DFT results

With SOGGA, we obtain for TaW3Nb2 (Cmm2) (using the TaW3Mo2 cell parameters) a DOS near EF (about ±0.2 eV) of 0.624 states/eV per atom.
Calculations on Cs2Cu2TeSe (Pm) with r2SCAN yield a computed band gap of 1.76 eV.